Crystal & Case & Theory & Remark & Result \\
\hline
product complex of the gas-phase ligand exchange Ru(CH3)Cp(CO)2 + BH3 → RuHCp(CO)2 + BH2CH3 & singlet spin state & ωB97X-D3(BJ) & - & B–C distance (bond formed in the reaction) 1.60 angstrom; Mayer bond order (MBO) of the B–C bond created during the reaction 1.11 \\
bare RuAl(110) surface & surface Ru atom (bonded to H, 6 Al and 4 Ru; 0.1 Å above the adsorbate-free surface's top heavy atom) beside intact adsorbed SiMe4, at a coverage of 1.00/nm² & PBEsol ΔSCF on r2SCAN+rVV10 geometries & its lab check passed, but had no case like this & Ru 3d5/2 core-level shift with respect to the substrate line -0.05 eV \\